DFT results

Within SOGGA, SrYInSnO<sub>6</sub> in R3 (remark: doubtful) is found to have a reciprocal of the direction-averaged inverse hole effective mass of 2.490 m_0.
Within r2SCAN meta-GGA, KRbMg<sub>3</sub>GeP<sub>4</sub> in P2 (remark: doubtful) is found to have a reciprocal of the direction-averaged inverse hole effective mass of 0.893 m_0.